Simulation summary

| compound | symmetry | system | theory | remark | electron work function [eV] |
|---|---|---|---|---|---|
| Ca2PtAu | Amm2 | (010) face, 3.9 Å slab | MS-PBEl | - | 2.49 |
| TiV5 | Cmmm | (100) face, 4.3 Å slab | r²SCAN | - | 4.39 |
| BaPdAs | P-6m2 | (11-20) face, 10.8 Å slab | HSE06 | - | 3.37 |
| MoCoNi2Si5 | Imm2 | (010) surface, 5.7 Å film | optPBE-vdW | - | 4.82 |
| SrCu3 | P63/mmc | (10-10) face, 10.8 Å slab | HSE06 | - | 3.33 |
| AuCu5 | - | (10-10)-oriented film, ~12 Å thick ({11-20} of the parent hexagonal lattice) | HSE06 | - | 4.25 |
| SrAu5Zn | - | (100)-oriented film, thickness ≈ 11 Å, Ag substituted for the outermost Au | HSE06 | - | 3.98 |
| Li2ZnSi | P63/mmc | (0001) surface, 16.3 Å film | rVV10 | doubtful | 2.46 |